Task: estimate the RPBE on rescaled rev-vdW-DF2 geometries result for Ir in place of one Sc atom 0.2 Å below the Al/Sc-terminated Al3Sc(111) surface (remark: the same calculation in rev-vdW-DF2 missed its lab check on pure metals).
Answer: Ir-for-Sc substitution energy vs. solid iridium and scandium 0.30 eV and segregation energy E_seg with respect to the same type of site at a depth of 4.9 Å (negative if this site is favoured) -0.87 eV

Q: What does PBEsol give for ZrO₂ (Pca2₁) ((101) film at -3% biaxial strain, single domain, axis 1 the long one and 3 along the polarization as counted from fluorite) (remark: not checked against measurements)?
A: The elastic constant C11 is 418 GPa, the elastic constant C22 is 351 GPa, the elastic constant C33 is 359 GPa, the elastic constant C23 is 128 GPa, the elastic constant C13 is 135 GPa and the elastic constant C12 is 189 GPa.

Task: estimate the LAK on r2SCAN geometries result for a Ga atom (neighbours O at 1.81, 1.84, 1.89 and 1.91 Å; nearest metal Ga at 3.01 Å; 6.8 Å from the defect) at an O vacancy holding one H (charge 0; as H on metal; the missing O was bonded to 1 In and 2 Ga; nearest metals Ga at 1.6 Å, In at 2.1 Å, Ga at 2.4 Å, In at 3.5 Å and Zn at 3.5 Å) in low-density a-InGaZnO₄ (ρ = 5.53 g/cm³) (remark: not checked against measurements; a learned potential made the glass; the isotropic part lacks core polarization; this form is never the stable one in HSE06).
Answer: isotropic component of the ⁶⁹Ga hyperfine coupling tensor 34.9 MHz, ⁶⁹Ga hyperfine tensor eigenvalue closest to zero 31.5 MHz, ⁶⁹Ga hyperfine coupling A_yy (intermediate-magnitude principal value) 32.2 MHz and ⁶⁹Ga hyperfine principal value (largest in magnitude) 40.9 MHz

Q: What does PBEsol give for Ga-substituted polar orthorhombic Hf₀.₅Zr₀.₅O₂ with Ga on 6.25% of cation sites and 1.56% of the O sites vacant to compensate it ((001) film at +1% biaxial strain, one quasi-random Hf15Zr15Ga2O63 cell, single domain, axis 1 the long one and 3 along the polarization as counted from fluorite) (remark: not checked against measurements)?
A: The piezoelectric coefficient e33 is -1.50 C/m², the piezoelectric coefficient e31 is -2.03 C/m², the piezoelectric coefficient e32 is -1.62 C/m², the piezoelectric coefficient e15 is -0.39 C/m² and the piezoelectric coefficient e24 is 0.83 C/m².